RPBE//rev-vdW-DF2 gives the reaction Si3H8* → SiH3SiH2* + SiH3* on Si-terminated C54-TiSi2(111) precovered with 8.8 Br per nm² (1.36 nm² cell) (remark: not checked against measurements; the surface itself rearranges; the layer rearranges into a lower form than its reference; it may split as it lands; the layer rearranges into a higher form than its reference, and a lower one may exist; an adsorbed state may be short-lived; the layer has a lower arrangement that the search missed; the search may have missed a lower arrangement of the layer; may include a further rebuilding of the surface; the layer is metastable) a ΔEr (each adsorbed species calculated separately) of 2.60 eV. optB88-vdW//r2SCAN+rVV10 predicts that the reaction O-H* + MoOF4 → O-MoOF3* + HF on amorphous SiO2 with a methylated surface, used as a model of SiOCH, having 2.8 Si-CH3 and 1.4 OH per square nanometer (1.45 nm² cell) (remark: not checked against measurements; one patch of a glass that a learned potential made; the slab may have a lower form) has an energy change of reaction from isolated reactants to adsorbed products of -0.61 eV, a reaction energy from the separated reactants to the separated products of -0.10 eV and a reaction energy for desorption of the gaseous product of 0.50 eV. optB88-vdW//rev-vdW-DF2 predicts that SiF2N(CH3)2(a) → N(CH3)2(a) + SiF2(a) at the Si-terminated WSi2(112) surface, tetragonal polymorph (remark: not checked against measurements) has a ΔEr (each adsorbed species calculated separately) of 0.41 eV. rev-vdW-DF2 predicts that the reaction BHOC(CF3)(CHC(CF3)(O))* → BOC(CF3)(CHC(CF3)(O))* + H* on Rh(111) (remark: not checked against measurements) has a ΔEr (each adsorbed species calculated separately) of -0.09 eV. optB88-vdW//rev-vdW-DF2 gives the elementary step CH3CCHC(CH3)O* → CH3CCHC(CH2)O* + H* at the Co/Si-terminated (100) surface of CoSi (remark: not checked against measurements) a ΔEr (each adsorbed species calculated separately) of 0.17 eV. r2SCAN+rVV10//rev-vdW-DF2 gives the reaction Ti(CH3)2Cl2* + H* → Ti(CH3)Cl2* + CH4* on Al-terminated Al3Ti(110) (remark: this method puts whole depositions too far uphill; may include the slab's own magnetism) a ΔEr (each adsorbed species calculated separately) of -0.26 eV. optB88-vdW//rev-vdW-DF2 gives the reaction Ti(N(CH3)2)(Cp)* → Ti(N(CH3)2)* + (Cp)* on N/Ti-terminated TiN(100) (remark: this method puts whole depositions too far uphill) a ΔEr (each adsorbed species calculated separately) of 2.03 eV. PBE0-D3(BJ) on r2SCAN+rVV10 geometries gives the reaction Si-H + CH3OH → Si-OCH3 + H2 of one molecule with one Si-H bond in amorphous Si36N22C28H54 (SiCN:H, [H] = 39 at.%) (at one 1.5 Å bond picked for a low transition state, with the attacked Si bonded to 2 H, 1 N and 1 C, and the leaving H to 1 Si) (remark: the same calculation in r2SCAN+rVV10 missed its lab check on reaction energies; the glass is a bond-switching model) an energy change on reaction (starting from the free gas and the empty glass, by-product lost to the gas phase, negative if energetically favoured) of -0.98 eV.